- rock salt NdTe: r2SCAN meta-GGA bulk elastic modulus 63 GPa
- HfTi2N2 (hafnium titanium nitride) (Immm), (103) face: r2SCAN meta-GGA energy of fluorine adsorption with the regularized-restored SCAN (r²SCAN) functional -2.376 eV
- IrV3O9 (iridium vanadium oxide) (C2/c), (100) face: r2SCAN+U H2O adsorption energy at a metal or metalloid cation site -1.23 eV, NH3 adsorption energy at a metal or metalloid cation site -1.29 eV, ΔΔE_ads(H2O − NH3) at a metal/metalloid ion site 0.06 eV
- DyPt2Ge2 (dysprosium platinum germanide) (I4/mmm), (105) face: r2SCAN meta-GGA specific surface energy 0.94 J m⁻²
- Zn17CrW18N36 (zinc chromium tungsten nitride) (C2/m): r2SCAN meta-GGA volume 9.8 Å3/atom
- MnAs2O6 (P-31m): r2SCAN+U maximum local magnetic moment 4.34 μ_B, magnetization 0.00 T, E(lowest non-FM order) − E(FM) -4 meV per magnetic atom
- ordered Cd0.5Zn0.5SnSb2 (I-4), Mg interstitial: the study of a defect (r2SCAN+rVV10, against HSE06's band edges) energy of formation of the defect with the Fermi energy at the gap centre, in the growth limit that favours it 1.31 eV, energy to form the interstitial from its elemental reservoir at a mid-gap Fermi level 0.53 eV
- Lu7Nb8CrC16 (lutetium niobium chromium carbide) (P-1): DFT (PBEsol) volume 11.9 Å3/atom
- Fe3Pt4Ag (P4/mmm): r2SCAN meta-GGA volume 14.5 Å3/atom
- KPdSn3 intermetallic (I4mm), (112) face: RPBE (remark: on the Pd side of (112), C next to Pd, O to K and Sn) final-state energy E_FS for CO2 dissociation (adjacent fragments, RPBE) 0.21 eV
- HoSeBr (Pmmn), Br on Se's site: a hydrogen-like model (on r2SCAN+rVV10's band mass) (remark: a hydrogen-like estimate; 4f levels left out) DD-RSH-CAM donor transition level below the conduction band minimum 0.08 eV, deepest defect level from the nearest band edge (DD-RSH-CAM) 0.08 eV
- IrNb9S20 (P-1): r2SCAN+rVV10 (remark: the magnetic order is undecided) net magnetic moment μ 0.00 μB per atom